Simulation summary

With HSE06 on r2SCAN geometries, we obtain for an O vacancy holding one H (charge 0; as H on metal; the missing O was bonded to 3 In; nearest metals In at 2.1 Å, In at 2.1 Å, In at 3.1 Å, In at 3.7 Å and Ga at 3.7 Å) in amorphous phase of In-Ga-Zn-O with 10:1:1 cation stoichiometry (remark: not checked against measurements; a learned potential made the glass; it may ionize in a larger cell; this form is never the stable one in HSE06) a standard deviation σ of the entire In, Ga and H hyperfine pattern in ESR of 553.5 mT, a residual In, Ga and H hyperfine-induced ESR width without the dominant nucleus (SD of the full spectrum about its centre) of 55.0 mT and a spin PR (fraction of the ~180-atom supercell) of 0.033.
With r²SCAN, we obtain for an O vacancy (charge +1; the missing O was bonded to 3 In; nearest metals In at 1.8 Å, In at 2.0 Å, In at 2.2 Å, Zn at 3.2 Å and Zn at 3.4 Å) in a-InGaZnO4 (low density, 4.75 g/cc) (remark: not checked against measurements; a learned potential made the glass; this form is never the stable one in HSE06) a standard deviation σ of the entire In, Ga and H hyperfine pattern in ESR of 246.9 mT, a residual In, Ga and H hyperfine-induced ESR width without the dominant nucleus (SD of the full spectrum about its centre) of 56.0 mT and a spin PR (fraction of the ~170-atom supercell) of 0.053.
Calculations on an O vacancy (charge +1; the missing O was bonded to 1 In and 2 Ga; nearest metals Ga at 1.9 Å, In at 2.2 Å, Ga at 2.4 Å, Ga at 3.4 Å and Ga at 3.7 Å) in amorphous In-Ga-O with In:Ga = 1:5 with r²SCAN (remark: not checked against measurements; a learned potential made the glass; this form is never the stable one in HSE06) yield a standard deviation σ of the entire In, Ga and H hyperfine pattern in ESR of 115.9 mT, a residual In, Ga and H hyperfine-induced ESR width without the dominant nucleus (SD of the full spectrum about its centre) of 81.3 mT and a spin PR (fraction of the ~180-atom supercell) of 0.035.
Calculations on an O vacancy (charge +1; the missing O was bonded to 3 In and 1 Zn; nearest metals In at 2.2 Å, In at 2.3 Å, Zn at 2.6 Å, In at 2.6 Å and Ga at 3.3 Å) in amorphous phase of In-Ga-Zn-O with 4:1:1 cation stoichiometry with LAK on r2SCAN geometries (remark: not checked against measurements; a learned potential made the glass; it may ionize in a larger cell; this form is never the stable one in HSE06) yield a standard deviation σ of the entire In, Ga and H hyperfine pattern in ESR of 234.2 mT, a residual In, Ga and H hyperfine-induced ESR width without the dominant nucleus (SD of the full spectrum about its centre) of 74.9 mT and a spin PR (fraction of the ~170-atom supercell) of 0.091.
With HSE06 on r2SCAN geometries, we obtain for an O vacancy (charge +1; the missing O was bonded to 3 Ga; nearest metals Ga at 1.7 Å, Ga at 2.0 Å, Ga at 2.3 Å, Ga at 3.1 Å and Ga at 3.2 Å) in amorphous Ga2O3 (remark: not checked against measurements; a learned potential made the glass; this form is never the stable one in HSE06) a standard deviation σ of the entire In, Ga and H hyperfine pattern in ESR of 127.9 mT, a residual In, Ga and H hyperfine-induced ESR width without the dominant nucleus (SD of the full spectrum about its centre) of 4.7 mT and a spin PR (fraction of the ~180-atom supercell) of 0.022.
Calculations on an O vacancy (charge +1; the missing O was bonded to 2 Ga and 1 Zn; nearest metals Zn at 1.8 Å, Ga at 1.9 Å, Ga at 2.3 Å, Zn at 2.8 Å and Ga at 3.4 Å) in amorphous Ga-Zn-O with Ga:Zn = 1:2 with HSE06 on r2SCAN geometries (remark: not checked against measurements; a learned potential made the glass; it may ionize in a larger cell; this form is never the stable one in HSE06) yield a standard deviation σ of the entire In, Ga and H hyperfine pattern in ESR of 60.6 mT, a residual In, Ga and H hyperfine-induced ESR width without the dominant nucleus (SD of the full spectrum about its centre) of 3.2 mT and a spin PR (fraction of the ~160-atom supercell) of 0.044.
With HSE06 on r2SCAN geometries, we obtain for an O vacancy (charge +1; the missing O was bonded to 4 Zn; nearest metals Zn at 1.9 Å, Zn at 1.9 Å, Zn at 2.1 Å, Zn at 2.8 Å and Ga at 3.3 Å) in amorphous Ga-Zn-O with Ga:Zn = 1:1 (remark: not checked against measurements; a learned potential made the glass; this form is never the stable one in HSE06) a standard deviation σ of the entire In, Ga and H hyperfine pattern in ESR of 2.1 mT, a residual In, Ga and H hyperfine-induced ESR width without the dominant nucleus (SD of the full spectrum about its centre) of 1.0 mT and a spin PR (fraction of the ~160-atom supercell) of 0.049.
Calculations on an O vacancy holding one H (charge 0; as H on metal; the missing O was bonded to 2 In and 2 Zn; nearest metals Zn at 1.9 Å, In at 2.1 Å, In at 2.3 Å, Zn at 2.4 Å and Ga at 2.7 Å) in amorphous In-Ga-Zn oxide (In:Ga:Zn = 2:1:2) with HSE06 on r2SCAN geometries (remark: not checked against measurements; a learned potential made the glass; it may ionize in a larger cell; this form is never the stable one in HSE06) yield a standard deviation σ of the entire In, Ga and H hyperfine pattern in ESR of 104.0 mT, a residual In, Ga and H hyperfine-induced ESR width without the dominant nucleus (SD of the full spectrum about its centre) of 11.3 mT and a spin PR (fraction of the ~160-atom supercell) of 0.035.
Calculations on an O vacancy (charge +1; the missing O was bonded to 3 In and 1 Zn; nearest metals Zn at 1.7 Å, In at 2.1 Å, In at 2.4 Å, In at 2.7 Å and In at 3.4 Å) in amorphous phase of In-Ga-Zn-O with 3:1:2 cation stoichiometry with r²SCAN (remark: not checked against measurements; a learned potential made the glass; it may ionize in a larger cell; this form is never the stable one in HSE06) yield a standard deviation σ of the entire In, Ga and H hyperfine pattern in ESR of 321.8 mT, a residual In, Ga and H hyperfine-induced ESR width without the dominant nucleus (SD of the full spectrum about its centre) of 27.4 mT and a spin PR (fraction of the ~170-atom supercell) of 0.059.
With LAK on r2SCAN geometries, we obtain for an O vacancy (charge +1; the missing O was bonded to 2 In and 1 Ga; nearest metals In at 1.7 Å, Ga at 1.8 Å, In at 2.5 Å, Ga at 2.9 Å and Zn at 3.0 Å) in amorphous In-Ga-Zn oxide (In:Ga:Zn = 2:3:1) (remark: not checked against measurements; a learned potential made the glass; this form is never the stable one in HSE06) a standard deviation σ of the entire In, Ga and H hyperfine pattern in ESR of 213.6 mT, a residual In, Ga and H hyperfine-induced ESR width without the dominant nucleus (SD of the full spectrum about its centre) of 29.2 mT and a spin PR (fraction of the ~170-atom supercell) of 0.053.
Calculations on an O vacancy (charge +1; the missing O was bonded to 1 Ga and 2 Zn; nearest metals Ga at 1.7 Å, Zn at 1.9 Å, Zn at 2.8 Å, Ga at 3.3 Å and Zn at 3.4 Å) in amorphous phase of In-Ga-Zn-O with 1:1:4 cation stoichiometry with LAK on r2SCAN geometries (remark: not checked against measurements; a learned potential made the glass; this form is never the stable one in HSE06) yield a standard deviation σ of the entire In, Ga and H hyperfine pattern in ESR of 51.2 mT, a residual In, Ga and H hyperfine-induced ESR width without the dominant nucleus (SD of the full spectrum about its centre) of 1.1 mT and a spin PR (fraction of the ~160-atom supercell) of 0.051.
With HSE06 on r2SCAN geometries, we obtain for interstitial H (charge 0; as H on metal; nearest metals Zn at 1.7 Å, Zn at 2.6 Å, Ga at 2.9 Å, Ga at 3.2 Å and Zn at 3.3 Å) in amorphous phase of In-Ga-Zn-O with 1:2:1 cation stoichiometry (remark: not checked against measurements; a learned potential made the glass; the structure isn't a minimum in HSE06; this form is never the stable one in HSE06) a standard deviation σ of the entire In, Ga and H hyperfine pattern in ESR of 18.0 mT, a residual In, Ga and H hyperfine-induced ESR width without the dominant nucleus (SD of the full spectrum about its centre) of 2.0 mT and a spin PR (fraction of the ~170-atom supercell) of 0.023.
With HSE06 on r2SCAN geometries, we obtain for an O vacancy holding one H (charge 0; as H on metal; the missing O was bonded to 3 Ga; nearest metals Ga at 1.6 Å, Ga at 1.8 Å, Ga at 2.0 Å, Ga at 3.5 Å and Ga at 3.5 Å) in amorphous Ga-Zn oxide (Ga:Zn = 5:1) (remark: not checked against measurements; a learned potential made the glass; the structure isn't a minimum in HSE06; this form is never the stable one in HSE06) a standard deviation σ of the entire In, Ga and H hyperfine pattern in ESR of 62.6 mT, a residual In, Ga and H hyperfine-induced ESR width without the dominant nucleus (SD of the full spectrum about its centre) of 19.3 mT and a spin PR (fraction of the ~170-atom supercell) of 0.040.
Calculations on an O vacancy (charge +1; the missing O was bonded to 2 In and 2 Zn; nearest metals In at 2.0 Å, Zn at 2.1 Å, Zn at 2.3 Å, In at 2.8 Å and Zn at 3.2 Å) in amorphous phase of In-Ga-Zn-O with 1:3:2 cation stoichiometry with r²SCAN (remark: not checked against measurements; a learned potential made the glass; this form is never the stable one in HSE06) yield a standard deviation σ of the entire In, Ga and H hyperfine pattern in ESR of 371.8 mT, a residual In, Ga and H hyperfine-induced ESR width without the dominant nucleus (SD of the full spectrum about its centre) of 7.8 mT and a spin PR (fraction of the ~170-atom supercell) of 0.040.
Calculations on interstitial H (charge 0; as H on metal; nearest metals Zn at 1.7 Å, Zn at 1.8 Å, Zn at 2.8 Å, Zn at 2.9 Å and In at 2.9 Å) in amorphous In-Zn-O with In:Zn = 1:3 with r²SCAN (remark: not checked against measurements; a learned potential made the glass; the structure isn't a minimum in HSE06; this form is never the stable one in HSE06) yield a standard deviation σ of the entire In, Ga and H hyperfine pattern in ESR of 14.5 mT, a residual In, Ga and H hyperfine-induced ESR width without the dominant nucleus (SD of the full spectrum about its centre) of 5.1 mT and a spin PR (fraction of the ~150-atom supercell) of 0.053.
With LAK on r2SCAN geometries, we obtain for an O vacancy (charge +1; the missing O was bonded to 3 In and 1 Ga; nearest metals Ga at 2.1 Å, In at 2.1 Å, In at 2.3 Å, In at 2.5 Å and Ga at 3.3 Å) in amorphous In-Ga-O with In:Ga = 1:1 (remark: not checked against measurements; a learned potential made the glass; this form is never the stable one in HSE06) a standard deviation σ of the entire In, Ga and H hyperfine pattern in ESR of 232.0 mT, a residual In, Ga and H hyperfine-induced ESR width without the dominant nucleus (SD of the full spectrum about its centre) of 34.4 mT and a spin PR (fraction of the ~180-atom supercell) of 0.054.